Simulation summary

aqueous [Mn(CH2N5)(OH)(H2O)4], distorted octahedral, sextet, ligand bound by 1 ring N; ligand, in any protonation state: 5-aminotetrazolate by ωB97M-V/SMD//B3LYP-D4 with no outer waters -> IAO-derived charge on the manganese atom 1.42 e, intrinsic atomic orbital charge on the 5-aminotetrazolate ligand -0.81 e, mean IAO charge of the aqua ligands 0.04 e, OH ligand charge (IAO) -0.76 e, highest IAO charge on any H atom 0.428 e, integrated spin density on Mn 4.79